DFT results

formula; space group; system; functional; remark; result; expt.
MoSSe; #164; atomically thin sheet, 1L nanosheet; optB88-vdW; doubtful; electron affinity 3.96 eV; -
AlSc2Y2PN4; #44; (010) face, t_film = 9.1 Å; DFT-PBEsol; -; work function 2.76 eV; -
ZnCl2; I-42d; (110) surface, 8.3 Å film; AM05; -; ionization energy 7.53 eV; -
monoclinic LiBO2; -; Cl_O center (4-fold site), substitution level 1/16; DFT-r2SCAN; -; "net spin moment of the cell 1 μB; largest spin moment on one atom 0.279 μB"; -
hafnium zirconium titanium nitride HfZr2TiN4; #25; -; PET-MAD-S 1.6 (machine-learned potential); -; formation energy -1.94 eV/atom; -
aluminum arsenide AlAs; -; (110) face, t_film = 6.1 Å; HSEsol; -; electron affinity 4.96 eV; AlAs (F-43m): electron affinity = 3.5 eV (approximate value)
niobium molybdenum sulfide NbMoS4; #8; -; r2SCAN+rVV10; -; density of states within about 0.4 eV of the Fermi level 0.478 states/eV per atom; -
Mo2SeTe3; #31; atomically thin sheet, 2-layer stack; vdW-DF-C09; doubtful; electron affinity 3.75 eV; -
intermetallic NiAgIn; #156; (11-20) face, t_film = 6.6 Å; DFT-PBEsol; -; work function 4.56 eV; -
tin molybdenum sulfide SnMoS4; #8; atomically thin sheet, 2-layer stack; optB86b-vdW; -; work function 6.05 eV; -
In2SeS; #8; atomically thin sheet, 2-layer stack; r2SCAN+D3(BJ); -; electron affinity 3.72 eV; -
K3B2Ta2NbO12; Amm2; -; DFT-r2SCAN; -; mean distance from Nb to its 6 nearest neighbours 1.980 Å; -
HfMoN2; P-6m2; -; DFT-PBE; -; "density of states within about 0.2 eV of the Fermi level 0.279 states/eV per atom; mean Fermi velocity 2.340 10⁵ m/s"; -
intermetallic IrCo; #12; -; MACE-MPA-0 (machine-learned potential); -; bulk modulus 270 GPa; -
tantalum niobium nitride Ta3Nb5N8; #6; Pb_Nb center (site 5 of 5), doped with 20% lead; DFT-PBEsol; -; density of states within about 0.4 eV of the Fermi level 0.265 states/eV per atom; -
manganese tungsten oxide MnWO4; #13; (001) face, t_film = 5.0 Å; DFT-PBE; doubtful: it includes the strain energy of another functional's geometry; surface energy 0.70 J/m2; -
orthorhombic Cu2GeSe3; Imm2; (100) surface, 6.0 Å film; DFT-PBE; -; work function 4.79 eV; -
TaTiCN; #160; V_Ta^× center, 28-atom host supercell; DFT-r2SCAN; -; density of states within about 0.4 eV of the Fermi level 0.261 states/eV per atom; -
CsKF2; P4/mmm; -; DFT-PBEsol; -; highest zone-centre vibration of the computed cell 202.0 cm⁻¹; -
intermetallic MgAl; #166; (10-10) face, t_film = 10.5 Å; SevenNet-0 (machine-learned potential); -; surface energy 0.54 J/m2; -
Cd3HgZnTe5; P1; -; B3LYP; doubtful: it includes the strain energy of another functional's geometry; energy of mixing from Cd4ZnTe5 and Hg4ZnTe5 in the Cm structure 0.836 meV/atom; -
Pt2Sn2Se5S3; -; atomically thin sheet; DFT-PBEsol; doubtful; mean electron effective mass 0.79 m_e; -
Sc2GeSiO7; Cm; -; DFT-PBE; -; volume 12.3 Å³/atom; -
Ga2InAsSb2; #156; Sb_i^× center, 24-atom cell, μ_i = μ_i(pure element); DFT (LDA); doubtful: it includes the strain energy of another functional's geometry; formation energy 2.87 eV; -